Calculated properties

- trigonal AlBP2 (space group P3m1): DFT-PBEsol a-axis lattice constant 3.488 Å, lattice constant c 5.993 Å, mass density 2.623 g/cm^3, mean nearest-neighbour distance 2.080 Å
- hexagonal ReMoP2Cl2 (space group P-6m2), P = 2 GPa: PBE+D3(BJ) a-axis lattice constant 2.968 Å, lattice constant c 12.58 Å, mass density 7.181 g/cm^3, mean nearest-neighbour distance 2.492 Å, d_min(P–first shell) 2.455 Å, maximum distance from P to its first-shell neighbors 2.455 Å
- monoclinic Pt4S3Se3Te2 (space group Pm), +1.5% [100] uniaxial strain: PBE+D3(BJ) a-axis lattice constant 4.939 Å, b 3.758 Å, lattice constant c 13.03 Å, mass density 9.395 g/cm^3, mean nearest-neighbour distance 2.489 Å, d_min(Te–first shell) 2.636 Å
- tetragonal V3Ca2RbO10 (space group P4/mmm): PBE+U a-axis lattice constant 3.743 Å, lattice constant c 14.67 Å
- tetragonal SnAl2SrO6 (space group P4/mmm), P = 8 GPa: DFT (LDA) a-axis lattice constant 3.659 Å, lattice constant c 7.195 Å, mass density 6.142 g/cm^3, mean nearest-neighbour distance 1.954 Å, average distance from the Al site to its 6 nearest neighbors 1.824 Å
- GaTe, isolated sheet: DFT-PBE a-axis lattice constant 4.137 Å, b 23.91 Å, mean nearest-neighbour distance 2.581 Å, distance between the outermost atomic planes 5.463 Å
- trigonal Al3InN3As (space group P3m1): DFT-PBEsol a-axis lattice constant 3.379 Å, lattice constant c 11.51 Å, mass density 4.561 g/cm^3, mean nearest-neighbour distance 1.998 Å, d_min(In–first shell) 2.125 Å, maximum distance from In to its first-shell neighbors 2.226 Å
- monoclinic SnInCu (space group Cm): DFT-PBEsol a-axis lattice constant 6.146 Å, b 3.334 Å, lattice constant c 6.072 Å, mass density 7.932 g/cm^3, mean nearest-neighbour distance 2.667 Å, conventional unit-cell parameter β 91.55 deg
- tetragonal MoTiSr2O6 (space group I4/m): DFT-PBE a-axis lattice constant 5.615 Å, lattice constant c 7.949 Å, mass density 5.501 g/cm^3, mean nearest-neighbour distance 2.142 Å
- tetragonal Cu2OSe (space group P-4m2): DFT-PBE a-axis lattice constant 3.252 Å, lattice constant c 5.887 Å, mass density 5.921 g/cm^3, mean nearest-neighbour distance 2.104 Å, d_min(Se–first shell) 2.406 Å, maximum distance from Se to its first-shell neighbors 2.406 Å
- TiNiO2Br2, isolated sheet: DFT-PBEsol a-axis lattice constant 3.349 Å, b 3.831 Å, mean nearest-neighbour distance 2.127 Å, distance between the outermost atomic planes 5.264 Å
- monoclinic Ge5Si9 (space group C2): DFT-PBE a-axis lattice constant 12.46 Å, b 5.572 Å, lattice constant c 8.809 Å, mass density 3.379 g/cm^3, mean nearest-neighbour distance 2.396 Å, conventional unit-cell parameter β 98.13 deg